[CHGNet 0.3.0 (machine-learned potential)] monoclinic TaNbO₅ [Pm], (010) in-plane biaxial strain of -1%: average volume per atom = 14.0 Å^3/atom
[DFT (PBE)] monoclinic IrAl₃ [C2/m]: average volume per atom = 14.8 Å^3/atom
[DFT-LDA] CoRuGeSi [P4mm], -1% biaxial strain in the (110) plane: average volume per atom = 12.3 Å^3/atom
[MACE-MPA-0 (machine-learned potential)] GeSi3O8 [Cmmm]: average volume per atom = 8.5 Å^3/atom